When interstitial H2 in an amorphous In–Ga–Zn oxide with atomic ratio In:Ga:Zn = 2:2:1 (void-adjacent site average) is calculated with HISS + transition-state theory with r²SCAN prefactors (remark: a learned potential made the glass; not checked against measurements), the log10 of the lowest-barrier hop's rate per second (charge 0, H2 moves to another place, at 100 °C) is 3.9, the log10 of the lowest-barrier hop's rate per second (charge 0, H2 moves to another place, at 250 °C) is 6.4 and the log10 of the lowest-barrier hop's rate per second (charge 0, H2 moves to another place, at 400 °C) is 7.8. We ran DFT-HSE06 on silicon at the boron position (Si_{B}) in h-BN (total magnetic moment 0 μB for q = +1 and 1 μB for q = 0) and found that its transition level above valence band (+1/0) is 3.51 eV and its transition level below conduction band (+1/0) is 2.04 eV. Experiment gives BN (h-BN, P63/mmc) a defect level below the conduction band of 1.2 eV (film, for Si, donor, approximate, measured above 700 K, temperature-dependent resistivity). Experiment gives BN (hexagonal, P63/mmc) a defect level below the conduction band of 1.2 eV (film, for Si, donor, measured above 700 K, temperature-dependent resistivity). When a Zn atom (bonded to 5 O at 1.96 to 2.42 Å) in amorphous Ga-Zn oxide (Ga:Zn = 1:2) (defect-free, quenched sample 7) is calculated with LAK on r²SCAN geometries (remark: such values missed their lab check; a learned potential made the glass), the quadrupole coupling C_Q of ⁶⁷Zn is -14.3 MHz. We ran LAK on r²SCAN geometries on an H atom (neighbours Ga at 1.69 Å (which has 2 O), Zn at 1.83 Å (4 O); nearest O at 2.58 and 2.77 Å) at an O vacancy holding one H (charge 0; as H on metal; the missing O was bonded to 2 Ga and 1 Zn; nearest metals Zn at 1.7 Å, Ga at 2.1 Å, Ga at 2.5 Å, Ga at 3.0 Å and Ga at 3.2 Å) in amorphous gallium zinc oxide with an atomic Ga:Zn ratio of 2:1 (remark: not checked against measurements; a learned potential made the glass; it may ionize in a larger cell; this form is never the stable one in HSE06) and found that its isotropic ¹H hyperfine coupling is 98 MHz, its principal ¹H hyperfine value (smallest in size) is 92.0 MHz, its principal ¹H hyperfine value (middle in size) is 93.0 MHz and its principal ¹H hyperfine value (largest in size) is 109 MHz. We ran PBEsol on HSE06 geometries on a pair made of nitrogen at the oxygen position and scandium at the hafnium position (N_{O}–Sc_{Hf}) in monoclinic HfO2 (charge -1, spin 1/2, on the O site with 4 Hf at a mean 2.20 Å, about C1 symmetry, nucleus: Sc with 6 O at 2.02 to 2.24 Å and 1 N at 2.53 Å, part of the defect, 2.53 Å from the atom with the most spin) (remark: not checked against measurements; this charge is never the stable one) and found that its quadrupole coupling eQVzz/h of ⁴⁵Sc is -11.2 MHz. When the reaction Ir(C2H4)2(acac)* → Ir(C2H4)(acac)* + C2H4* on Ir(211) precovered with 7.7 NH per nm² (1.82 nm² cell, acac: acetylacetonate) is calculated with rev-vdW-DF2 (remark: the barrier may be far too high, as the path may not begin at the reactant's lowest pose), the Ir-C distance in the transition state (breaking bond) is 2.60 Å, the magnitude of the transition state's imaginary frequency (rigid slab) is 109 cm-1, the net Bader charge on the adsorbate in the transition state is 0.03 e and the zero-point correction to the forward barrier is -0.06 eV. When a pair made of tin at the gallium position and a vacant nitrogen site (Sn_{Ga}–Va_{N}) in GaN (charge +1, spin 1/2, about C1 symmetry, nucleus: Ga with 3 N at 1.92 to 1.94 Å, 3.4 Å from the atom with the most spin) is calculated with r²SCAN on HSE06 geometries, the quadrupole coupling eQVzz/h of ⁶⁹Ga is 48.4 MHz and the net spin on the atom (in its Voronoi cell) is 0.127 electrons. We ran DFT-r2SCAN on an O atom (bonded to 1 In and 3 Zn; to 1 Ga and 2 Zn without the defect; 2.66 Å from the defect) at an O vacancy holding two H (charge 0; as two H on metals; the missing O was bonded to 1 In and 3 Zn; nearest metals Zn at 1.8 Å, In at 1.9 Å, Zn at 2.0 Å, Zn at 3.2 Å and Zn at 3.2 Å) in low-density amorphous structure of InGaZnO4 at 4.75 grams per cubic centimetre (remark: not checked against measurements; a learned potential made the glass; includes a lasting rearrangement of the glass; with the core hole its sign may differ) and found that its initial-state O 1s binding-energy shift (relative to its element's mean in the defect-free film) is 0.10 eV and its initial-state O 1s binding-energy shift (relative to the same atom without the defect) is 0.76 eV. We ran ωB97M-V/SMD//B3LYP-D4 on Ga–N bond cleavage in Ga(OH)F(H2O)-NHGa(OH)2(H2O) (a cluster model of GaN) by OH⁻ in aqueous solution (microsolvated by 3 additional H2O, c(etchant) = 1 mol/L, bond hydrolysis) (remark: this method missed its lab check; the change with temperature is unreliable; the metal has fewer neighbors than in many solids, so may react far more easily than its film; the metal may hold too few waters; ωB97M-V's barriers on metals are below measured ones; forms with a further bridge, which can be much lower, were left out) and found that its Gibbs energy barrier at 80 °C (largest rise from the reactants or any minimum reached first) is 54.8 kJ/mol and its log10 of the Eyring rate per bond in s⁻¹ (80 °C, 1 mol/L of etchant) is 4.8. We ran HSE06-D3(BJ)//r²SCAN+rVV10 on the etch step (*Ge)2(*GeCl)SiCl + Cl(g) → (*Ge)(*GeCl)SiCl2 + *Ge• (Cl• breaking the Si-Ge back bond, from the Si side; Ge in place of three of the site's Si neighbours) on Si(100)(2×1)-Cl, one Cl atop each dimer atom (1.18 nm^2 surface supercell) (remark: this method missed its lab check on barriers; its electronic state is in doubt; semilocal DFT tends to lower or remove radicals' barriers; the saddle covers only part of the step; the saddle may be that of another motion) and found that its reverse barrier is 0.78 eV. When the reaction I* + H* → HI(g) (recombinative desorption) at two bonded surface atoms (Ge-I and Ge-H) on otherwise H-terminated Ge(110) (periodic surface cell, 1.36 nm²) is calculated with RPBE//r²SCAN+rVV10 (remark: not checked against measurements), the reaction energy (to the separated products) is 1.49 eV, the reaction energy (to the adsorbed products, before desorption) is 1.64 eV and the desorption energy of the gaseous product is -0.15 eV. When a C atom (in C3H9Si; bonded to 3 H and Si; one of 3 alike) of reacted SiHMe3 (split into C3H10OSi (with OH from the slab, with no bond to the surface) and H (on Si)) on Si0.5Ge0.5(100) with OH and H coadsorbed at the Si and Ge sites, respectively, of every dimer, on alternate sides of the row (adsorption density 0.82 nm⁻²) is calculated with r²SCAN ΔSCF on r²SCAN+rVV10 geometries (remark: not checked against measurements; one random arrangement of the alloy; other products may be lower), the core-level C 1s binding-energy shift (relative to C bonded to 3 H and Si in gaseous SiHMe3) is -1.24 eV, the initial-state part of the C 1s shift (relative to C bonded to 3 H and Si in gaseous SiHMe3) is -0.09 eV and the final-state (screening) part of the C 1s shift (relative to C bonded to 3 H and Si in gaseous SiHMe3) is -1.15 eV. When the reaction BH2* → BH* + H* (decomposition of an adsorbed fragment; the group's H moves to a surface Si atom that is two bonds from its site) at two neighbouring atoms of a step's edge (Si-BH2 and bare Si) on bilayer-stepped 4H-SiC(000-1), otherwise H-saturated (periodic surface cell, 2.62 nm²) is calculated with r²SCAN+rVV10, the H-Si distance at the transition state (a bond that the reaction forms) is 1.58 Å, the B-H distance at the transition state (a bond that the reaction breaks) is 1.93 Å and the lower bound on the transition state's imaginary frequency is 308 cm-1. We ran r²SCAN on r²SCAN+rVV10 geometries on a C atom (in a molecule with no bond to the surface; bonded to H, 2 C and Hf; one of 10 alike) of intact adsorbed HfCp2Me2 on (101)-oriented α-cristobalite SiO2 with a single-silanol surface concentration of 4.9 × 10¹⁴ cm⁻² (adsorption density 0.61 nm⁻²) and found that its Bader charge of C (ground state) is -0.14 e, its Bader charge of C (with the core hole, counting its charge) is -1.27 e, its adsorbate's gain of Bader electrons with the core hole (which overstates the charge transfer) is 0.05 and its range of the initial-state C 1s shifts over the like atoms (highest less lowest) is 0.12 eV. We ran r²SCAN+rVV10 on Hf0.5Zr0.5O2:Er (Pca2₁, 6.25% cation-site substitution, 1.56% of O sites vacant for charge balance) (+2% biaxially strained (001) film, disorder represented by a single Hf15Zr15Er2O63 SQS, concerted polarization flip, polar and spacer layers exchanging roles) (remark: this method missed its lab check; the path passes a structure below both polar states; probably an upper bound; real films switch at far lower fields) and found that its intrinsic coercive field from the path's steepest slope (forward) is 21.8 MV/cm and its intrinsic coercive field from the path's steepest slope (backward) is 17.9 MV/cm. When cleavage on the (11-20) plane of Sc (P63/mmc) (cut between atomic planes 1.67 Å apart) is calculated with RPBE on rescaled r²SCAN geometries (remark: not checked against measurements), the relaxed work of separation (both faces together, in the 1×1 cell) is 2.33 J/m², the rigid work of separation (both faces together, unrelaxed) is 2.41 J/m² and the peak traction (in rigid separation, estimated at r2SCAN's peak opening) is 10.6 GPa. When an O atom (bonded to 2 In and 1 Ga at 1.84 to 2.14 Å) in In-Ga-Zn oxide (amorphous, 1:2:1 metal atomic ratio) (defect-free, melt-quenched sample 8) is calculated with LAK on r²SCAN geometries (remark: such values missed their lab check; a learned potential made the glass), the quadrupole coupling C_Q of ¹⁷O is 4.08 MHz. We ran B3LYP-D4/C-PCM on the first intermediate in the aqueous cleavage of the Si-Si bond of SiF3-Si(SiH3)2GeH3 (a cluster model of SiGe) by OH⁻ (3 further explicit waters, etchant at 1 mol/L, associative path; at this point: adduct) and found that its Si-Si distance (bond to the leaving group) is 2.354 Å, its Si-O distance (new bond) is 1.672 Å and its angle between the new bond and the bond to the leaving group is 122 degrees. We ran HSE06 ΔSCF on an O atom (bonded to 3 Hf at 2.03 to 2.16 Å; 4.6 Å from the defect's centre; 4.4 Å into the amorphous HfO2 from the interface) at a Si dangling bond (backed by three Si) with added O (charge -1; 0.1 Å into the amorphous HfO2 from the interface) in a stack of HfO2-covered Si(001) (remark: atoms' shifts narrowly missed their lab check; one small model of the interface) and found that its core-level O 1s binding-energy shift (relative to the same atom without the defect) is -0.49 eV. When an As vacancy near the interface of Al2O3 on cation-terminated In0.5Ga0.5As(001) (4.9 Å into the In0.5Ga0.5As from interface 1, the upper cation-terminated (001) face of In0.5Ga0.5As against Al2O3) is calculated with HISS (remark: one site in one model; one charge is only metastable; the defect moves or rebonds away from this site; the same calculation in HSE06 missed its lab check), the transition level above valence band of In0.5Ga0.5As (-1/-3) is 1.33 eV. When perovskite SrTiO3:Na,Nb (2 Na_Sr + 2 Nb_Ti per 8 f.u.) (single SQS cell clamped at its stress-free shape and volume, P1 space group, pseudocubic setting with a ≤ b ≤ c, one domain, T = 0 K) is calculated with DFT-PBEsol (remark: the same calculation in r2SCAN+rVV10 missed its lab check; a very soft mode makes the permittivity uncertain along one axis; functionals give different space groups; the cell is polar, so this may be a frozen ferroelectric's response; omits the quantum motion that keeps real SrTiO3 non-polar), the mean static permittivity is 176, the static permittivity along a is 260, the static permittivity along b is 82.7 and the static permittivity along c is 186. When the combined attack of H3PO4(aq) and H3O⁺(aq) that cleaves the Si–N bond in silicon nitride modeled as the cluster Si(NHSiH3)(NH2)2-NHSiH3 (3 additional explicit water molecules, 1 M preassociated etchant, associative pathway) is calculated with ωB97M-V/SMD//B3LYP-D4 (remark: this method missed its lab check), the electronic energy of the third intermediate relative to the separated reactants (adduct) is -155.5 kJ/mol, the electronic energy of the fourth transition state relative to the separated reactants (Si-N breaks) is -124.8 kJ/mol and the electronic energy of the product complex relative to the separated reactants is -209.0 kJ/mol. When NH3* → NH2* + H* on Rh(211) already carrying 2.8 × 10¹⁴ CH2CHCH2/cm² (cell cross-section 1.07 nm^2) is calculated with RPBE//rev-vdW-DF2 (remark: not checked against measurements), the reaction energy (each species adsorbed separately) is 0.18 eV. When a surface Sn atom (bonded to 6 O, and to Zn of the adsorbate; 2.1 Å below the adsorbate-free surface's top heavy atom) beside the adsorbed product of the step O-H* + O-ZnEt* → (O)2Zn* + C2H6 (earlier: ZnEt2 binds at O-H and loses Et as C2H6) on hydroxylated rutile SnO2(110) (OH_t 4.7 nm⁻², OH_br 4.7 nm⁻²) (adsorption density 0.78 nm⁻²) is calculated with r²SCAN ΔSCF on r²SCAN+rVV10 geometries (remark: its lab check passed, but had no case like this; the product may have lower forms), the core-level Sn 3d5/2 binding-energy shift (relative to the substrate's own line) is -0.15 eV, the initial-state part of the Sn 3d5/2 shift (relative to the substrate's own line) is -0.30 eV and the final-state (screening) part of the Sn 3d5/2 shift (relative to the substrate's own line) is 0.15 eV. We ran PBEsol on HSE06 geometries on a pair made of strontium at the hafnium position and tungsten at the hafnium position (Sr_{Hf}–W_{Hf}) in ordered Hf0.5Zr0.5O2 (Pc) (polar orthorhombic phase, Hf and Zr in alternate (001) planes, charge -2, spin 1, about C1 symmetry, nucleus: O with 1 Zr at 1.97 Å, 1 W at 2.00 Å and 1 Sr at 2.26 Å, 2.0 Å from the atom with the most spin) and found that its isotropic ¹⁷O hyperfine coupling a is 0.44 MHz, its axial ¹⁷O hyperfine coupling b (A∥ = a + 2b) is -2.73 MHz, its quadrupole coupling eQVzz/h of ¹⁷O is -2.52 MHz and its net spin on the atom (in its Voronoi cell) is 0.091 electrons. We ran DFT (LDA) on h-BN-like GaN with 16.7% Sb substitution on the cation sublattice, layers constrained to be planar (fully relaxed, single Ga40Sb8N48 SQS) (remark: not checked against measurements) and found that its lattice constant a is 3.265 Å and its lattice constant c is 5.337 Å. When the band of the wag of CH2 bonded to two C (one mode per cell) at the reacting site after the step Ru(chd)(CO)3 → Ru(chd)(CO)2* + CO (chd = 1,3-cyclohexadiene) on hydroxylated (0001) surface of α-Al2O3 at a bridging OH coverage of 15.3 nm⁻² (supercell cross-section 1.4 nm²) is calculated with rev-vdW-DF2 (remark: not checked against measurements; the product may have lower forms), the infrared intensity (per cell, field normal to the surface) is 0.3 km/mol. When the reaction Si-O + CH3OH → Si-OCH3 + H-O of one molecule with one Si-O bond in amorphous Si-O-C network in which 9% of the atoms are C and none are H (model stoichiometry Si42C10O64) (attack on Si bonded to 3 O and 1 C, cleaving one typical 1.67 Å bond to O that bridges 2 Si at 131°) is calculated with rev-vdW-DF2 on r²SCAN+rVV10 geometries (remark: the same calculation in r2SCAN+rVV10 missed its lab check on reaction energies; the glass is a bond-switching model), the reaction energy (from the free gas and the empty glass, negative if favourable) is 0.95 eV. We ran PBEsol on HSE06 geometries on a pair made of iron at the gallium position and germanium at the gallium position (Fe_{Ga}–Ge_{Ga}) in monoclinic Ga2O3 (charge +1, spin 5/2, on the Ga site with 4 O at a mean 1.84 Å and the Ga site with 6 O at a mean 2.00 Å, about C1 symmetry, nucleus: Ge with 4 O at 1.75 to 1.77 Å, part of the defect, 3.51 Å from the atom with the most spin) and found that its net spin on the atom (in its Voronoi cell) is 0.004 electrons. We ran PBE0-D3(BJ)/SMD//B3LYP-D4 with no outer waters on the aqueous conversion of [Mn(C2H3O2)(H2O)5]²⁺ (octahedral, quintet, ligand bound by 1 carboxyl O) to [Mn(C2H4O2)(OH)(H2O)4]²⁺ (octahedral, quintet, ligand bound by 1 carboxyl O, protonated at carboxyl O) (balanced by liquid water; ligand, in any protonation state: acetate) (remark: not checked against measurements) and found that its standard Gibbs energy change at 25 °C is -9.2 kJ/mol. We ran HISS on Zn_Hf near the a-HfO2/a-In3GaZn2O8 interface (d = 5.4 Å from interface 1 (a-HfO2 side), 6-coordinated by O, E_F = E_V of a-In3GaZn2O8, reservoirs hcp Zn and hcp Hf) (remark: one site in one model; a hybrid's energy for a metal is a doubtful reference; not checked against measurements) and found that its formation energy (charge 0) is 9.37 eV, its formation energy (charge -1) is 11.60 eV and its formation energy (charge -2) is 12.83 eV. When an In atom (bonded to 6 O at 2.13 to 2.24 Å) in In-Ga-Zn oxide (amorphous, 4:1:1 metal atomic ratio) (defect-free, melt-quenched sample 6) is calculated with LAK on r²SCAN geometries (remark: such values missed their lab check, which had only other elements; a learned potential made the glass), the quadrupole coupling C_Q of ¹¹⁵In is 166 MHz.